Relaxed structures from a DFT study of interstitial H in amorphous In-Ga-Zn oxide (In:Ga:Zn = 10:1:1)

They can include metastable forms and reference structures, such as a clean host or a free molecule. Learned potentials proposed many of the starting structures, and made any amorphous part.

A periodic cell (Ga6HIn60O105Zn6, charge +1), relaxed in r2SCAN:
178
Lattice="13.4252 0 0 0 13.4252 0 0 0 13.4252" pbc="T T T"
O 6.927 5.853 0.035
O 6.259 10.351 0.088
O 11.447 12.402 0.146
In 10.439 3.301 0.25
O 5.739 0.346 0.277
O 2.051 0.625 0.304
O 12.456 3.718 0.474
In 0.508 2.154 0.66
In 9.024 6.076 0.731
O 2.919 9.267 0.698
O 0.755 6.154 0.777
O 10.014 1.381 0.924
In 2.6 7.177 0.907
O 10.978 6.894 0.986
In 3.829 13.269 1.153
In 6.139 2.283 1.303
O 3.899 5.56 1.427
In 12.343 10.709 1.427
O 0.944 11.215 1.41
In 3.071 3.708 1.484
In 7.212 12.749 1.524
H 13.31 8.104 1.595
O 4.137 2.013 1.807
O 9.433 4.271 1.823
In 5.879 5.981 1.823
O 10.518 9.697 1.776
In 12.956 4.998 2.014
In 11.19 0.166 2.064
In 5.62 9.902 2.076
O 1.186 3.508 2.284
O 13.087 8.72 2.317
O 13.225 1.087 2.41
O 5.437 12.02 2.42
O 7.249 1.177 2.625
O 6.196 4.007 2.629
In 2.245 9.977 2.613
O 8.995 12.44 2.636
O 7.93 6.333 2.664
O 5.577 7.821 2.71
In 11.121 7.844 2.814
O 2.351 7.715 2.915
O 7.528 9.673 2.901
O 2.79 12.331 2.853
O 12.165 12.043 3.013
In 0.793 12.79 3.22
In 8.168 4.301 3.443
In 9.371 10.52 3.437
O 12.544 6.407 3.542
Ga 7.716 7.957 3.546
O 12.107 3.694 3.729
O 4.125 9.902 3.664
In 8.599 0.648 4.044
In 0.448 2.512 4.043
O 10.675 0.871 4.082
O 9.586 8.348 4.094
In 0.717 7.728 4.3
In 4.024 7.8 4.274
Zn 5.244 3.938 4.365
O 1.138 9.753 4.385
In 4.211 12.022 4.388
O 1.778 1.07 4.695
Zn 10.848 2.698 4.793
O 4.562 5.777 4.808
O 8.86 2.806 4.857
O 1.001 4.29 5.042
O 4.778 0.572 5.136
O 10.339 11.223 5.104
O 0.134 12.297 5.215
O 6.948 4.549 5.273
In 12.556 5.143 5.324
O 7.224 7.553 5.264
O 3.787 3.286 5.365
In 11.577 12.837 5.353
Ga 3.321 1.557 5.633
O 2.371 7.237 5.559
In 2.718 5.084 5.77
O 8.168 13.168 5.82
O 8.042 9.97 5.9
O 12.625 1.371 6.017
O 5.456 11.42 5.969
O 2.701 11.997 6.038
O 13.285 6.91 6.09
In 1.038 10.581 6.262
Ga 7.91 3.418 6.4
O 11.188 4.002 6.441
In 6.007 6.25 6.371
O 4.704 8.077 6.366
In 6.296 0.118 6.501
O 10.574 6.955 6.493
In 8.95 8.191 6.455
In 6.162 9.516 6.456
In 0.94 0.141 6.705
In 9.128 11.417 6.824
O 12.681 9.576 6.893
Ga 12.115 7.891 7.114
O 6.919 2.12 7.252
O 2.554 1.254 7.392
O 10.872 12.455 7.532
O 8.618 4.601 7.601
In 2.825 7.799 7.588
In 3.915 11.353 7.642
In 12.131 2.563 7.687
O 2.601 5.628 7.786
O 2.367 9.818 7.849
O 0.267 3.981 7.923
O 7.157 7.586 7.903
O 0.383 11.926 7.932
In 10.511 5.458 7.976
O 9.964 9.476 8.013
O 5.761 5 8.141
Zn 11.96 10.917 8.108
O 5.281 13.024 8.204
O 5.612 10.155 8.432
O 8.19 12.081 8.592
O 12.207 6.898 8.696
In 1.744 2.752 8.839
O 3.865 2.965 8.82
O 10.587 1.749 8.914
O 0.055 1.46 8.959
In 5.981 2.894 8.965
In 0.586 5.698 9.011
In 7.582 5.792 9.075
In 9.703 13.3 9.19
O 4.154 7.335 9.286
Zn 6.434 11.77 9.284
In 3.865 0.62 9.372
In 3.942 5.162 9.373
O 1.4 7.597 9.398
O 3.088 12.1 9.462
O 9.45 6.644 9.571
In 5.936 8.456 9.645
In 1.284 11.094 9.643
O 10.975 4.263 9.656
In 9.627 8.827 9.942
O 12.592 10.277 9.901
O 7.556 3.846 10.146
In 9.412 2.923 10.314
O 1.918 4.435 10.295
O 5.558 1.388 10.359
In 13.121 8.289 10.533
In 12.215 1.422 10.58
O 7.659 9.122 10.726
O 8.595 0.898 10.792
O 2.484 1.402 10.759
O 6.519 6.513 10.756
O 11.129 13.005 10.761
In 2.991 8.122 10.885
In 10.959 5.846 11.049
O 4.671 4.239 11.13
O 13.101 6.073 11.094
O 11.123 7.945 11.243
O 4.671 9.326 11.223
O 1.495 9.539 11.209
O 6.267 11.867 11.211
Zn 3.193 3.09 11.485
O 0.79 12.119 11.574
O 9.933 10.339 11.674
In 11.984 11.338 11.705
O 10.708 2.246 11.821
In 6.747 0.628 11.852
In 6.532 4.498 11.934
Ga 1.525 0.358 11.984
Zn 7.39 7.513 12.086
O 0.009 1.401 12.194
In 7.92 10.71 12.178
Ga 4.975 10.855 12.201
In 1.144 5.254 12.299
O 2.697 6.687 12.29
O 9.691 4.909 12.423
In 9.975 0.258 12.551
O 6.988 2.687 12.885
O 3.587 11.812 12.911
O 12.545 9.725 12.953
In 1.778 10.69 12.967
O 8.209 12.642 13.047
O 2.078 3.508 13.052
In 10.621 8.741 13.18
O 8.66 8.042 13.317

A periodic cell (Ga6HIn60O105Zn6, charge +1), relaxed in HSE06:
178
Lattice="13.4252 0 0 0 13.4252 0 0 0 13.4252" pbc="T T T"
O 6.948 5.844 0.051
O 6.286 10.336 0.125
O 11.449 12.433 0.129
O 5.72 0.334 0.284
O 2.071 0.655 0.263
In 10.441 3.309 0.264
O 12.445 3.693 0.516
In 0.525 2.169 0.627
O 0.797 6.147 0.724
In 9.046 6.077 0.747
O 2.8 9.232 0.677
O 10.034 1.388 0.931
In 2.643 7.156 0.906
O 11.005 6.89 0.984
In 3.809 13.266 1.135
In 6.131 2.284 1.311
In 3.091 3.706 1.417
O 3.933 5.532 1.372
In 12.357 10.754 1.399
O 0.961 11.235 1.415
H 13.372 8.159 1.546
In 7.18 12.751 1.521
O 10.557 9.714 1.74
O 4.136 2.023 1.782
O 9.409 4.274 1.824
In 5.896 6.004 1.83
In 11.253 0.219 2.05
In 13.004 5.023 1.966
In 5.687 9.87 2.147
O 1.217 3.531 2.232
O 13.128 8.748 2.276
O 13.267 1.099 2.38
O 5.464 11.972 2.444
O 7.256 1.183 2.609
O 6.201 4.019 2.621
O 5.372 7.821 2.575
In 2.22 9.941 2.597
O 8.931 12.407 2.623
O 7.928 6.345 2.701
In 11.22 7.861 2.773
O 2.799 12.391 2.846
O 2.332 7.679 2.914
O 7.55 9.568 3.03
O 12.171 12.072 2.979
In 0.799 12.795 3.219
In 8.157 4.293 3.448
In 9.409 10.515 3.377
O 12.601 6.388 3.5
O 12.137 3.669 3.742
Ga 7.969 7.905 3.698
O 4.085 9.908 3.657
In 8.608 0.627 4.004
In 0.501 2.554 3.971
O 10.671 0.864 4.062
O 9.754 8.392 4.069
In 4.01 7.796 4.249
In 0.74 7.709 4.309
Zn 5.237 3.938 4.358
O 1.134 9.73 4.383
In 4.188 12.016 4.378
O 1.727 1.088 4.695
Zn 10.859 2.683 4.803
O 4.575 5.784 4.811
O 8.871 2.818 4.862
O 1.033 4.306 5.013
O 4.727 0.57 5.143
O 10.25 11.32 5.065
O 0.109 12.291 5.192
O 3.764 3.284 5.339
O 6.935 4.517 5.271
In 12.582 5.115 5.296
O 7.397 7.449 5.361
In 11.564 12.849 5.372
Ga 3.276 1.565 5.628
O 2.386 7.238 5.571
In 2.738 5.089 5.762
O 8.08 13.214 5.776
O 13.242 6.899 6.042
O 8.04 9.92 6.049
O 5.419 11.429 5.967
O 2.666 12.001 6.023
O 12.557 1.306 6.101
O 4.763 8.062 6.321
In 1.009 10.574 6.25
Ga 7.908 3.416 6.407
In 6.034 6.236 6.356
In 6.24 0.177 6.503
O 11.223 4.014 6.456
In 6.125 9.562 6.481
O 10.521 6.988 6.566
In 0.911 0.12 6.691
In 8.894 8.194 6.772
In 9.04 11.523 6.762
O 12.66 9.56 6.879
Ga 12.101 7.875 7.094
O 6.901 2.14 7.276
O 2.495 1.262 7.371
O 10.812 12.425 7.532
O 8.61 4.608 7.607
In 2.863 7.804 7.579
In 3.874 11.369 7.626
In 12.127 2.565 7.717
O 2.629 5.638 7.766
O 2.373 9.804 7.792
O 0.281 3.977 7.922
O 0.353 11.909 7.912
In 10.506 5.445 7.978
O 7.146 7.59 7.998
O 5.771 5.013 8.138
Zn 11.871 10.851 8.105
O 9.996 9.483 8.156
O 5.243 13.025 8.186
O 5.573 10.158 8.451
O 8.142 12.151 8.557
O 12.244 6.903 8.685
In 1.739 2.746 8.831
O 3.865 2.93 8.8
O 10.569 1.74 8.927
O 0.03 1.506 9.016
In 5.971 2.9 9
In 0.606 5.694 8.992
In 7.583 5.776 9.11
In 9.688 13.293 9.199
In 3.954 5.171 9.346
O 4.16 7.349 9.287
Zn 6.405 11.786 9.286
In 3.855 0.623 9.363
O 1.419 7.585 9.386
O 3.039 12.122 9.422
O 9.455 6.638 9.59
In 1.244 11.122 9.636
O 10.953 4.261 9.655
In 5.933 8.469 9.679
O 12.582 10.28 9.906
In 9.627 8.808 10.044
O 7.561 3.836 10.166
O 5.559 1.354 10.347
In 9.406 2.907 10.315
O 1.957 4.449 10.258
In 13.121 8.278 10.452
In 12.185 1.413 10.605
O 2.48 1.399 10.739
O 8.585 0.895 10.813
O 6.528 6.5 10.782
O 7.649 9.117 10.775
O 11.101 13 10.769
In 2.986 8.14 10.878
O 4.71 4.207 11.058
In 10.982 5.832 11.051
O 13.12 6.046 11.062
O 1.492 9.554 11.168
O 6.261 11.849 11.228
O 11.166 7.927 11.262
O 4.676 9.31 11.256
Zn 3.204 3.091 11.443
O 0.788 12.125 11.569
O 9.922 10.322 11.713
In 11.964 11.338 11.699
O 10.687 2.246 11.832
In 6.732 0.628 11.86
In 6.521 4.51 11.945
Ga 1.515 0.367 11.963
Zn 7.37 7.513 12.13
O 0 1.4 12.193
In 1.2 5.289 12.249
In 7.915 10.722 12.198
Ga 4.989 10.832 12.245
O 2.746 6.697 12.271
O 9.741 4.922 12.451
In 9.957 0.263 12.568
O 6.923 2.69 12.884
O 3.585 11.768 12.941
O 2.084 3.523 13.004
O 12.549 9.764 12.953
In 1.753 10.679 12.952
O 8.194 12.653 13.051
In 10.654 8.73 13.188
O 8.709 8.006 13.312
